Q: What does r²SCAN+rVV10 give for C$_{10}$H$_{18}$N$_{8}$S$_{2}$ [C2/c, monoclinic]?
A: The electron mass (along b) is 1.8 m_e, the electron mass (at 12° from c) is 2.7 m_e and the electron mass (at 12° from the normal to the bc plane) is 6.2 m_e.

Task: estimate the r²SCAN result for Ba3Pa2O5N2 [I4/mmm].
Answer: electron mass (in the ab plane) 3.5 m_e and electron mass (along c) 33 m_e

Q: What does r²SCAN give for AlAcNa$_{2}$H$_{8}$ [P2/m, monoclinic]?
A: The electron mass (at 11° from a) is 0.26 m_e, the electron mass (at 11° from the normal to the ab plane) is 0.92 m_e and the electron mass (along b) is 1.8 m_e.

Q: What does r²SCAN+rVV10 give for HgRb$_{4}$As$_{2}$ [R-3m, rhombohedral]?
A: The electron mass (in the ab plane) is 0.31 m_e and the electron mass (along c) is 0.25 m_e.